[r²SCAN] cubic BaPd₃O₄ (Pm3̄n): avg. Bader vol. (Ba) = 18.3 Å³, avg. Bader vol. (Pd) = 15.5 Å³, avg. Bader vol. (O) = 10.4 Å³
[r2SCAN+rVV10] rhombohedral K₃CuTe₂ (R3̄c): ΔE_hull = 58 meV/atom, atomization energy per atom = 2.88 eV per atom, crystallographic density D_x = 3.04 g/cm^3, SOC-corrected formation energy = -0.893 eV per atom
[r2SCAN+rVV10] triclinic C₉H₁₆B₉CoP₂ (P1̄): electron occupation of the 3d subshell per cobalt atom = 7.7, cobalt 3d band centre (filled states only, valence band top at zero) = -1.61 eV, electron occupation of the 2p subshell per boron atom = 2.4, boron 2p band centre (filled states only, valence band top at zero) = -3.98 eV, electron occupation of the 2p subshell per carbon atom = 3.1, carbon 2p band centre (filled states only, valence band top at zero) = -5.51 eV
[r²SCAN] cubic Co (Fm3̄m): electron occupation of the 3d subshell per cobalt atom = 7.8, centroid of the occupied Co 3d PDOS (E_F = 0) = -2.98 eV